When NH4(HBr)Br (Imm2) is calculated with r2SCAN + SOC, the magnitude of the valence-band spin splitting is 20 meV, the coefficient α of the SOC-induced valence-band spin splitting is 0.14 eV Å and the conduction-band spin splitting is 0.00 meV. When Cs3Ge2Br5Cl2 (I4/mmm) is calculated with r2SCAN + SOC, the magnitude of the valence-band spin splitting is 0.00 meV, the coefficient α of the SOC-induced valence-band spin splitting is 0.00 eV Å, the conduction-band spin splitting is 0.00 meV and the linear spin-splitting coefficient of the conduction band is 0.00 eV Å.